At the DFT-PBEsol level, monoclinic AgGa2S3I (Cm) (remark: doubtful) shows a static εr of 9.1.